Within GGA-PBEsol, Co2 La2 Ni1 Pt1 (No. 51) (Pmma chemical order, 0% hetero-pairs) is found to have a DOS within ~0.4 eV of EF of 0.867 states/eV per atom, a spin polarization near EF of -17.94 % and a largest on-site spin moment of 0.613 Bohr magnetons.
Within r²SCAN, Mn12Ge5 (R32) is found to have a DOS within ~0.4 eV of EF of 0.793 states/eV per atom, a spin polarization near EF of 3.30 % and a largest on-site spin moment of 2.796 Bohr magnetons.
Pt2 Se10 Sn2 Ta1 (No. 164) (uniaxial strain ε = +1.6% along [11̄00]) was studied in rVV10, where its DOS within ~0.4 eV of EF equals 0.303 states/eV per atom, its strain energy equals 1.750 meV/atom and its uniaxial normal stress (compression negative) equals 1.459 GPa.
Within optPBE-vdW, Ba3Al2GeSi (C2/c) is found to have a DOS within ~0.4 eV of EF of 0.491 states/eV per atom and a ΔE vs. Imm2 order of -0.269 meV/atom.
Within vdW-DF-C09, Se8 Ta1 W3 (No. 187) is found to have a DOS within ~0.4 eV of EF of 0.202 states/eV per atom.
Within r²SCAN, Ag1 O8 P2 Rh1 (No. 12) (under biaxial strain of +3% in the (001) plane, other dimensions fixed) (remark: doubtful) is found to have a DOS within ~0.4 eV of EF of 0.445 states/eV per atom.
Within GGA-PBEsol, WSi2C3 (P3m1) (at 6 GPa) is found to have a DOS within ~0.4 eV of EF of 0.258 states/eV per atom.
Within SG4, Hf5Zr3Pt2Cu2 (Cm) (at 1.5 GPa) is found to have a DOS within ~0.4 eV of EF of 0.678 states/eV per atom.
S5 Se1 Sn4 Te2 (No. 1) (keeping the Pt₄SeS₅Te₂ lattice) was studied in v2-sregTM, where its DOS within ~0.4 eV of EF equals 0.181 states/eV per atom.
AgPSe (Pnma) (-0.8% biaxial strain in the (001) plane) was studied in MVS, where its DOS within ~0.4 eV of EF equals 0.094 states/eV per atom.
Ge1 Si1 Y1 (No. 187) (P6̄m2 chemical order, 100% hetero-pairs) was studied in MS-PBEl, where its DOS within ~0.4 eV of EF equals 0.511 states/eV per atom.
P1 Pb1 Te2 Y4 (No. 74) was studied in GGA-PBEsol, where its DOS within ~0.4 eV of EF equals 0.295 states/eV per atom, its G_VRH equals 40.01 GPa, its Young's modulus E in the Hill approximation equals 100.5 GPa, its Poisson's ratio (Voigt–Reuss–Hill average) equals 0.256, its longitudinal wave velocity of the polycrystalline aggregate equals 4.335 km/s and its polycrystalline transverse sound velocity equals 2.483 km/s.
Within optB88-vdW, O4 V1 W1 (No. 109) is found to have a DOS within ~0.4 eV of EF of 0.403 states/eV per atom.
Within r²SCAN, Ir2 Mo5 V1 Zr4 (No. 38) (under +3.6% shear between [100] and [001]) is found to have a DOS within ~0.4 eV of EF of 0.763 states/eV per atom, a strain energy of 4.550 meV/atom and a shear stress component of 2.307 GPa.
Co1 Ni1 Ru2 Si4 Sr4 (No. 1) was studied in optPBE-vdW, where its DOS within ~0.4 eV of EF equals 0.623 states/eV per atom.
Within vdW-DF2, Ge4 Hf1 Nb4 Ti2 Zr1 (No. 38) (uniaxial strain ε = +2% along [100]) is found to have a DOS within ~0.4 eV of EF of 0.597 states/eV per atom.
Within HSE, NbSn3S2Se6 (P2/m) (-1.5% uniaxial strain along [001]) is found to have a DOS within ~0.4 eV of EF of 0.125 states/eV per atom.
C6 Ti1 W3 Zr2 (No. 99) was studied in LDA, where its DOS within ~0.4 eV of EF equals 0.388 states/eV per atom.
Within GAM, Hf1 Te8 Ti2 Zr1 (No. 10) is found to have a DOS within ~0.4 eV of EF of 0.466 states/eV per atom.
Os5 Si1 Sn2 (No. 139) was studied in HSE, where its DOS within ~0.4 eV of EF equals 0.509 states/eV per atom.
Al4 Ga2 N5 P1 (No. 156) was studied in vdW-DF, where its DOS within ~0.4 eV of EF equals 0.047 states/eV per atom.
Mo1 Nb3 Se2 Te6 (No. 156) (uniaxial strain ε = -0.5% along [11̄00]) was studied in r2SCAN-L, where its DOS within ~0.4 eV of EF equals 0.676 states/eV per atom.
Bi1 N3 Pt2 (No. 4) was studied in r²SCAN, where its DOS within ~0.4 eV of EF equals 0.247 states/eV per atom.
Within r2SCAN+D3(BJ)-ATM, Re1 S2 Te2 W1 (No. 8) (at a pressure of 2 GPa) is found to have a DOS within ~0.4 eV of EF of 0.183 states/eV per atom.